First-principles data

With rev-vdW-DF2, we obtain for the band of the Si-O stretch of O bonded to Hf and Si (mixed with the Hf-O stretch of O bonded to Hf and Si; one mode per cell) at the reacting site after the step O-H* + HfCp(NMe2)3 → O-Hf(C5H5)(NMe2)2* + HNMe2 on α-cristobalite SiO2(101) surface with 4.9 single silanol groups per nm² (cell area 1.6 nm²) (remark: such values missed their lab check in r2SCAN+rVV10; the product may have lower forms) a harmonic vibrational frequency of 1023 cm⁻¹. Calculations on a freestanding 1.32-nm-diameter nanowire oriented along the [111] direction of CoSi (cobalt monosilicide) [P213] (modeled as a periodic Co49Si49 cell of 98 atoms) with DFT (r2SCAN) (remark: not checked against measurements; magnetic here, unlike the bulk, perhaps spuriously) yield an energy per atom relative to the bulk crystal at 0 K of 0.503 eV atom⁻¹ and an effective surface energy γ_eff at 0 K (excess energy per nominal area) of 2.52 J m⁻². With PBEsol on HSE06 geometries, we obtain for Cl on O's site next to La on Zr's site in monoclinic ZrO2 [P21/c] (charge -1, spin 1/2, on the O site with 3 Zr at a mean 2.09 Å, about C1 symmetry, nucleus: Zr with 6 O at 2.05 to 2.30 Å and 1 Cl at 2.49 Å, with the most spin) (remark: not checked against measurements; the sign means little, as η is near 1) a ⁹¹Zr quadrupole coupling constant C_Q of 37.9 MHz. Calculations on the reaction Ti(N(CH3)2)4(g) + 2 SiH4(g) → TiSi2(s) + 2 HN(CH3)2(g) + 2 CH3NCH2(g) + 4 H2(g) with r²SCAN+rVV10//rev-vdW-DF2 (remark: this method missed its lab check, putting depositions too far uphill) yield a ΔE_rxn (electronic) of 2.49 eV, a reaction free energy ΔG(T = 200 °C, p_i = 1 bar for each gas) of -0.81 eV, a reaction free energy ΔG(T = 300 °C, p_i = 1 bar for each gas) of -1.44 eV and a reaction free energy ΔG(T = 400 °C, p_i = 1 bar for each gas) of -2.08 eV. With r²SCAN+rVV10, we obtain for a shorted capacitor of polar (Pca21) Hf0.5Zr0.5O2 (001) between V-ended VN(111) electrodes (8 cation planes thick, ordered alloy, rock-salt VN strained to fit the film, abrupt single-domain model, polarization counted from cubic fluorite, polarized from bottom to top, with one O moved from the film's outermost layer into the electrode at the bottom interface, one per 79 Å², neutral cell) (remark: this method missed its lab check; an electrode reconstructed; the defect may be spread over several sites) an energy cost of moving the O atom from the film into the electrode of 0.81 eV. Calculations on an isolated slab with 6 metal-atom layers built from bulk P21/c Hf0.5Zr0.5O2 in the (111) orientation (alternating Hf and Zr layers, bare, 2 Gd and 1 V_O per 49 Å² cell with Gd substituted for Hf, dopants in the outermost cation layer) with PBEsol on r²SCAN+rVV10 geometries (remark: the same calculation in r2SCAN+rVV10 missed its lab check) yield a dopant segregation energy ΔE_seg from the slab centre (negative when favoured) of -0.993 eV per Gd. Calculations on an O atom (bonded to 1 In and 2 Ga; to 1 In and 3 Ga without the defect; 2.11 Å from the defect) at an O vacancy (charge 0; the missing O was bonded to 3 Ga; nearest metals Ga at 1.6 Å, Ga at 2.0 Å, Ga at 2.1 Å, In at 3.3 Å and Ga at 3.4 Å) in amorphous In-Ga oxide (In:Ga = 1:2) with DFT (r2SCAN) (remark: not checked against measurements; a learned potential made the glass; includes a lasting rearrangement of the glass; with the core hole its sign may differ) yield an initial-state O 1s core-level binding energy shift relative to the O average in the defect-free film of 0.65 eV and an initial-state ΔBE(O 1s) vs. the same atom without the defect of 0.48 eV. With RPBE at r²SCAN's lattice, we obtain for S on N's site in β-Si3N4 [P63/m] (charge -3, C1 but nearly Cs symmetry) an interatomic distance d_S–Si from the defect S, averaged over 2 adjacent Si atoms of 2.254 angstrom. With HSE06 ΔSCF on r²SCAN geometries, we obtain for Ag on Ga's site in CuAu-I ordered InGaAs2 [P-4m2] (In and Ga in alternate (001) planes (the real alloy is mostly random), charge -2, atom: Ga with 4 As at 2.41 to 2.50 Å, 4.2 Å from the defect) (remark: such values missed their lab check, which had only other elements; one k-point can split like atoms by about 0.3 eV) a ΔBE(Ga 2p) vs. defect-free bulk of -0.56 eV. Calculations on an O atom (bonded to 2 Ga and 2 Zn; 2.54 Å from the defect) at an O vacancy (charge 0; the missing O was bonded to 2 Ga and 1 Zn; nearest metals Ga at 1.7 Å, Zn at 1.7 Å, Ga at 2.4 Å, Ga at 3.2 Å and Ga at 3.5 Å) in a-GaZnO (Ga:Zn = 2:1) with DFT (r2SCAN) (remark: such values missed their lab check; a learned potential made the glass) yield a ¹⁷O QCC (C_Q) of 2.98 MHz and an EFG asymmetry parameter η of 0.62. Calculations on the F_O–Ti_Hf center in HfO2 (hafnia) [Pca21] (charge -1, spin 1, on the O site with 3 Hf at a mean 2.10 Å, about C1 symmetry, nucleus: F with 1 Ti at 2.20 Å, 2 Hf at 2.20 to 2.23 Å and 1 O at 2.45 Å, part of the defect, 2.2 Å from the atom with the most spin) with r²SCAN on HSE06 geometries (remark: the electron may be partly the host's own; in a test radical the isotropic part was over 25% off the all-electron value) yield a ¹⁹F isotropic hyperfine interaction A_iso of 7.20 MHz and an anisotropic ¹⁹F hyperfine constant b (A∥ = a + 2b) of -2.67 MHz. With ωB97M-V//ωB97X-D3(BJ), we obtain for an intermediate of the gas-phase oxidative addition RhCl3 + GeH4 → RhH(GeH3)Cl3 (singlet, with both the old and the new bonds) (remark: not checked against measurements; a ground state's spin is unsure) an enthalpy relative to the separated reactants at 298 K of -53.4 kJ/mol. With r²SCAN ΔSCF, we obtain for O on P's site next to P on In's site in zinc-blende InP [F-43m] (charge +1, atom: O with 3 In at 2.17 Å, part of the defect) (remark: such values missed their lab check; one k-point can split like atoms by about 0.3 eV) an O 1s XPS chemical shift vs. O on the P site (q = +1) of -0.75 eV, an initial-state term of ΔE_B(O 1s) (reference: O on the P site, defect charge +1) of -1.11 eV and a core-hole screening contribution to the O 1s binding-energy shift with respect to substitutional O_P with charge +1 of 0.36 eV. Calculations on a surface Al atom (bonded to 5 O, and to N of the adsorbate; 0.2 Å below the adsorbate-free surface's top heavy atom) beside intact adsorbed aniline on pristine (1-102) facet of α-phase Al2O3 (surface coverage 0.82 nm⁻²) with r²SCAN on r²SCAN+rVV10 geometries yield a ground-state partial charge on Al from Bader analysis of 2.50 e and a Bader charge on Al in the core-hole state, including the charge of the hole of 2.92 e. With r²SCAN on HSE06 geometries, we obtain for the Al_B–Al_B center in h-boron nitride [P63/mmc] (at the measured lattice, charge +1, spin 1/2, about C2 symmetry, nucleus: N with 1 B at 1.41 Å and 2 Al at 1.80 Å, with the most spin) an e²Qq/h (¹⁴N) of 3.84 MHz and a Voronoi atomic spin population ρ of 0.636 electrons. With HISS, we obtain for a Ge vacancy near the interface of pseudomorphic Ge on Si(001) (2.2 Å on the Ge side of interface 1, site bonded to 4 Ge atoms) (remark: one site in one model; shallow levels aren't counted) a preferred charge state for a Fermi level at the Ge valence-band edge of 0.00 e and a q at E_F = E_CBM of Ge of -2 e. With PBE0-D3(BJ)//ωB97X-D3(BJ), we obtain for the gas-phase formation of Hf(CH3O)2(OH)2 and CH3OH from Hf(CH3O)3(OH) and H2O by protonolysis (remark: the same calculation in ωB97M-V missed its lab check on transition metals' reaction enthalpies) an enthalpy of reaction at 298 K of 9.8 kJ/mol. Calculations on the fragmentation of surface-bound Ni(CH2CHCH2)2 into surface-bound Ni(CH2CHCH2) and CH2CHCH2 on NiSi(111) with Ni/Si termination and a pre-existing Si adlayer of 2.6 atoms nm⁻² (surface cell area 1.16 nm²) with harmonic transition-state theory on optB88-vdW//rev-vdW-DF2 (remark: the same calculation in rev-vdW-DF2 missed its lab check on clean surfaces' barriers; may be too fast, as any rise to the separated fragments isn't counted) yield a log₁₀ of the forward rate constant k_f (s⁻¹) at 200 °C of 10.2, a log₁₀ of the forward rate constant k_f (s⁻¹) at 300 °C of 10.7, a log₁₀ of the forward rate constant k_f (s⁻¹) at 400 °C of 11.0 and a log10 of the probability of reaction per surface impingement from the gas at 300 °C of 0.0. With TASK on r²SCAN geometries, we obtain for Zn2SnO4 (P4122) doped with Zr on 6.25% of the Sn sites (7.7×10²⁰ cm⁻³) (periodic dopants in the neutral charge state, lattice vectors of the r2SCAN-relaxed undoped host, spin-orbit effects omitted) (remark: not checked against measurements) a center of gravity of the zirconium d level in the conduction band referenced to the valence band maximum of 5.76 eV, an onset of the Zr d band within the conduction band, measured from the valence band top of 5.34 eV, a maximum energy of the Zr d band within the conduction band (VBM = 0) of 6.06 eV, an electron filling of the zirconium d level resonant with the conduction band of 0.0 % and a degree of localisation on Zr of the Zr d level in the conduction band of 55 %. With DD-r²SCAN, we obtain for the In_Ga–V_Ga center in alpha-gallium(III) nitride (spin magnetic moments of 2 and 3 μB in charge states +1 and 0, respectively) (remark: the same atoms are lower as another defect; may be a broken-symmetry spin state; the spin is unsure) an E(1+/0) - E_VBM of 1.00 eV and an E_CBM - E(1+/0) of 2.69 eV. With r²SCAN+rVV10 on rescaled PBEsol geometries, we obtain for cleavage through a sheet of Al on Fe sites in the (100) plane of Fe [Im-3m] (3.22 Al per nm² or 1 per 4 primitive cells of the plane, neutral cell, cut between atomic planes 1.39 Å apart) (remark: not checked against measurements) a relaxed work of separation W_sep (both surfaces combined) of 5.17 J m⁻². Calculations on the Sn_Si–N_i center in diamond cubic silicon [Fd-3m] (total magnetic moment 1 μB for q = 0 and 0 μB for q = -1, metastable configuration at q = 0) with DFT (r2SCAN) (remark: such barriers missed their lab check, and real ones can be far lower) yield a classical electron-capture energy barrier from the crossing of the configuration-coordinate curves, initial charge 0 of 0.04 eV, an E_b (Marcus), electron capture, q = 0 of 0.04 eV and an activation barrier for capture of a hole at charge -1, Marcus model of 0.57 eV. Calculations on BAs (boron arsenide) [F-43m] (uniaxial tension along [100] superimposed on a constant hydrostatic pressure of 8 GPa, other stress components relaxed, stress and strain relative to the hydrostatic state) with RPBE yield a true stress at 15% elongation of 37.2 GPa, a true stress at 17.5% elongation of 42.3 GPa, a true stress at 20% elongation of 46.8 GPa, a true stress at 22.5% elongation of 50.4 GPa, a true stress at 25% elongation of 53.0 GPa and a true stress at 27.5% elongation of 54.8 GPa. Calculations on an F atom (bonded to C; one of 2 alike) of intact adsorbed CF3 on clean (100)-oriented TiN surface (surface coverage 0.86 nm⁻²) with r²SCAN ΔSCF on r²SCAN+rVV10 geometries (remark: not checked against measurements) yield a F 1s BE shift, initial-state part (adsorbate-free surface WF added, reference: F bonded to H in gas-phase HF) of -0.36 eV.